DFT results

* triclinic C21N (#2): r2SCAN+rVV10 decomposition energy (negative if stable) 42 meV/atom, DOS at the Fermi level 0.01 per eV per atom
* monoclinic O5Sn2V (#14): r2SCAN+U+rVV10 decomposition energy (negative if stable) 24 meV/atom
* triclinic OSTe (#1): r2SCAN+rVV10 decomposition energy (negative if stable) 63 meV/atom
* triclinic CuMoS6Te2 (#1): r2SCAN+rVV10 decomposition energy (negative if stable) 49 meV/atom, DOS at the Fermi level 0.16 per eV per atom
* monoclinic N3TaTi (#12): r²SCAN decomposition energy (negative if stable) 39 meV/atom
* triclinic Ga2Ge3RuTi3 (#1): r²SCAN decomposition energy (negative if stable) 48 meV/atom, DOS at the Fermi level 0.35 per eV per atom
* trigonal Cd3LiLu2Mn2S13Tl3Zn3 (#156): r²SCAN (remark: with spin-orbit coupling) decomposition energy (negative if stable) 41 meV/atom
* Zr7C2 (R3m): r²SCAN decomposition energy (negative if stable) 23 meV/atom, DOS at the Fermi level 0.46 per eV per atom
* rhombohedral AgF13Hg3OSi2 (#160): r²SCAN (remark: with spin-orbit coupling) decomposition energy (negative if stable) 91 meV/atom
* trigonal CrISe (#156): r2SCAN+rVV10 decomposition energy (negative if stable) 46 meV/atom
* Ta3SiBi2 (P1): r2SCAN+rVV10 decomposition energy (negative if stable) 91 meV/atom, cohesive energy E_c 6.06 eV/atom
* cubic vanadium pentoxide (#216): r2SCAN+rVV10 decomposition energy (negative if stable) 288 meV/atom